First-principles data

Al4Ni2IrCu [#25]
functional: MACE-MPA-0 (machine-learned potential)
remark: without LO-TO splitting
highest Γ-point phonon frequency: 353 cm⁻¹

SnCdF6 [#225], pressurized to 16 GPa
functional: r2SCAN meta-GGA
remark: without LO-TO splitting
highest Γ-point phonon frequency: 788 cm⁻¹

TaLiNaCsS4 [#82], pressurized to 3 GPa
functional: GGA-PBEsol
remark: without LO-TO splitting
highest Γ-point phonon frequency: 440 cm⁻¹

ordered Zn0.75Cd0.25S [#38]
functional: GGA-PBEsol
remark: without LO-TO splitting
highest Γ-point phonon frequency: 347 cm⁻¹

MoBr6 [P-31m], at 4.5 GPa
functional: DFT-LDA
remark: without LO-TO splitting
highest Γ-point phonon frequency: 254 cm⁻¹

PdTa4 [#69]
functional: HISS
remark: without LO-TO splitting
highest Γ-point phonon frequency: 186 cm⁻¹

Ta2CuAl [I4/mmm]
functional: SevenNet-l3i5 (machine-learned potential)
remark: without LO-TO splitting
highest Γ-point phonon frequency: 356 cm⁻¹

SnSi2Ge3 [#44]
functional: PET-OMAD-S (machine-learned potential)
remark: without LO-TO splitting
highest Γ-point phonon frequency: 386 cm⁻¹

Ag3SbO4 [#218]
functional: r2SCAN meta-GGA
remark: without LO-TO splitting
highest Γ-point phonon frequency: 676 cm⁻¹

Ca4AsPO [#107]
functional: PET-OMat-S+D3(BJ) (machine-learned potential)
remark: without LO-TO splitting
highest Γ-point phonon frequency: 459 cm⁻¹

ZnTi4 [#139], under biaxial strain of +2.4% in the (100) plane
functional: HSE06 hybrid DFT
remark: without LO-TO splitting
highest Γ-point phonon frequency: 258 cm⁻¹

Li2GeSSe2 [#36]
functional: GGA-PBEsol
remark: without LO-TO splitting
highest Γ-point phonon frequency: 349 cm⁻¹

TiSnPtS6 [R3]
functional: vdW-DF-C09
remark: without LO-TO splitting
highest Γ-point phonon frequency: 333 cm⁻¹

MoTa3N4 [#187]
functional: PET-OMAD-S (machine-learned potential)
remark: without LO-TO splitting
highest Γ-point phonon frequency: 590 cm⁻¹

BaSrPdAg [Amm2], -2% biaxial strain in the (001) plane
functional: GGA-PBEsol
remark: without LO-TO splitting
highest Γ-point phonon frequency: 130 cm⁻¹

Mo2W2Se7S [Cm], -0.5% uniaxial strain along [001]
functional: PET-MAD-S 1.6+D3(BJ) (machine-learned potential)
remark: without LO-TO splitting
highest Γ-point phonon frequency: 399 cm⁻¹